Computed values

the reaction Ru(acac)2(CO)2(g) + 1/9 (CH3)3CNH2(g) → Ru(s) + Hacac(g) + 16/9 CH3CCH(g) + 2 CO2(g) + 1/9 HCN(g), Hacac: acetylacetone (enol), acac: acetylacetonate by RPBE//rev-vdW-DF2 (remark: this method missed its lab check, putting depositions too far uphill) → reaction energy from total electronic energies 2.51 eV, free energy change of the reaction at 200 °C, 1 bar of each gas -0.61 eV, free energy change of the reaction at 300 °C, 1 bar of each gas -1.20 eV, free energy change of the reaction at 400 °C, 1 bar of each gas -1.78 eV
reaction MoO2F2(g) + 8/3 BH3(g) → Mo(s) + 2/3 BF3(g) + 2 BH2OH(g) + H2(g) by r2SCAN+rVV10//rev-vdW-DF2 (remark: this method missed its lab check, putting depositions too far uphill) → reaction energy from total electronic energies -5.46 eV, free energy change of the reaction at 200 °C, 1 bar of each gas -5.08 eV, free energy change of the reaction at 300 °C, 1 bar of each gas -5.05 eV, free energy change of the reaction at 400 °C, 1 bar of each gas -5.02 eV
reaction Rh(C2H4)2(acac)(g) → Rh(s) + CH2CO(g) + 2 C2H4(g) + C2H2(g) + CO(g) + 3/2 H2(g), acac: acetylacetonate by rev-vdW-DF2 (remark: this method missed its lab check, putting depositions too far uphill) → reaction energy from total electronic energies 5.74 eV, free energy change of the reaction at 200 °C, 1 bar of each gas 1.05 eV, free energy change of the reaction at 300 °C, 1 bar of each gas 0.22 eV, free energy change of the reaction at 400 °C, 1 bar of each gas -0.61 eV